formula  symmetry  system  method  remark  result
Ru₃PtNi₂  Pmma, #51  in the Fe₃PtNi₂ lattice  rev-vdW-DF2+SOC  -  theoretical energy gap 0.00 eV
NaCuBi₂O₂S₂  P-4m2, #115  -  MACE-MPA-0+D3(BJ) (machine-learned potential)  -  lowest optical-branch frequency at the BZ center (negative for an imaginary mode) 32.88 1/cm
LiRuPb2O6  I4/m  -  r2SCAN  -  ΔEf -1.28 eV per atom
Mg₂Zr₄CN  P-3m1, #164  -  PET-OMAD-S (machine-learned potential)  -  volume 18.0 Å^3/atom
BaW₇O₉  P4/mmm, #123  in the BaNb₇O₉ lattice  HSE06  -  theoretical energy gap 0.00 eV
AgGa₆Sn  Cmmm, #65  atomic ordering with P4/mmm symmetry  MACE-MPA-0 (machine-learned potential)  -  volume 20.0 Å^3/atom
CuZnScSe3  Cm  -  PBEsol  doubtful  electron effective mass m* 1.74 m_e
Co₄Si  I4/m, #87  FM state  HSE06  -  magnetization M 1.35 μ_B/atom
FeCl2F6  R-3  -  PBEsol  -  magnetization M 0.22 μ_B/atom
Sc2Cu2S5  P42/m  -  PBEsol  -  ΔEf -0.97 eV per atom
Li₃NbS₂Se₂  Cmm2, #35  biaxially strained by +0.8% in the (100) plane  PBEsol  -  theoretical energy gap 2.45 eV
SiSbTe3  Cm  -  r2SCAN+rVV10  -  volume 29.3 Å^3/atom
Na₂IrF₆  P-31m, #162  biaxially strained by +0.5% in the (0001) plane  HSE06  -  cell length a 5.506 Å; lattice parameter c 4.667 Å; density ρ 4.772 g/cm³; mean NN distance 2.024 Å; shortest center-to-vertex distance in the F coordination polyhedron 1.939 Å; maximum first-shell F–neighbour separation r_max 1.939 Å
C₁₆H₂₈AgN₂O₂  C2/c, #15  -  rVV10  -  ΔEf -0.20 eV per atom
Ca₃Lu₃As₂PS₃  Cm, #8  -  HSE06  -  theoretical energy gap 1.04 eV
ScAgSe2  P3m1  -  PBEsol  -  direction-averaged hole mass mh (harmonic mean) 0.306 m_e; G_VRH 17.05 GPa; Young's modulus E in the Hill approximation 47.19 GPa; elastic stiffness c11 93.23 GPa; elastic stiffness c12 46.79 GPa